Simulation summary

crystal & system & method & remark & result \\
\hline
α-cristobalite SiO2(101) with 4.9 Q3 silanols (single Si-OH) per nm² & reaction O-Sn(NMe2)3* → O-SnH(NMe2)2* + MeN=CH2 (β-hydride elimination; following O-H* + Sn(NMe2)4 → O-Sn(NMe2)3* + HNMe2; the grafted Sn is bonded to one O of the surface), A = 1.63 nm² per surface cell & ωB97M-V//r2SCAN+rVV10 with a CCSD(T) cluster correction & not checked against measurements & activation barrier 2.46 eV \\
Si(100)-(2×1) surface with every surface dimer terminated by one I per atom & etch step (*Si)2(*SiI)SiI + I2(g) → (*Si)2SiI2 + *SiI2 (I2 breaking the Si-Si dimer bond), surface area of 1.18 nm² per cell & RPBE//r2SCAN+rVV10 & r2SCAN+rVV10 missed its lab check on barriers; a lower path may exist; includes the strain of a crowded layer & Ea from the adsorbed state 3.96 eV; transition-state energy relative to the separated reactants 3.95 eV \\
amorphous HfO2 with 6.7 OH per nm² & reaction C4H12NOSi* + H2 → C4H13NOSi + H* at a full inhibitor layer of bis(dimethylamino)dimethylsilane (bound by SiMe2(NMe2)2 + H* → SiC4H12N* + C2H7N; 1.7 per nm²), 1.19 nm² cell & optB88-vdW//r2SCAN+rVV10 & r2SCAN+rVV10 missed its lab check on layers' densities and losses; one patch of a glass that a learned potential made & activation barrier relative to the adsorbed state 1.47 eV; transition-state energy relative to the separated reactants 1.38 eV; adsorbed-product state energy with respect to the isolated reactants 0.93 eV; reaction energy from the separated reactants to the separated products 2.64 eV; energy required to desorb the gaseous product 1.72 eV \\
clean Ge(001)-(2×1) capped with a single atomic layer of Si & reaction AsH3(g) → AsH2* + H* (dissociative adsorption) at the two atoms of one dimer (bare Si and bare Si), A = 2.56 nm² per surface cell & rev-vdW-DF2//r2SCAN+rVV10 & r2SCAN+rVV10 missed its lab check on barriers & Ea from the adsorbed state 0.51 eV; transition-state energy relative to the separated reactants -0.27 eV; backward reaction barrier 1.95 eV \\